{"compound": "hexagonal Gd2O3", "space_group": "P-3m1", "system": "-1.6% biaxial strain in the (11-20) plane", "method": "r2SCAN", "CBM effective mass [mₑ]": 0.75}